Computed values

| formula | system | functional | d(C_ads–Mo_surf), shortest [Å] | d(O_ads–Mo_surf), shortest [Å] | maximum C–H bond distance in the adsorbate [Å] | r(C–C) within the adsorbate [Å] | C–O bond length in the adsorbate [Å] | O–H bond length in the adsorbate [Å] |
|---|---|---|---|---|---|---|---|---|
| CH2CH2OH on CH2CHCH2-precovered Mo(110) (2.7 CH2CHCH2/nm²) | lateral cell area: 1.12 nm² | rev-vdW-DF2 | 2.40 | 2.23 | 1.13 | 1.51 | 1.47 | 0.98 |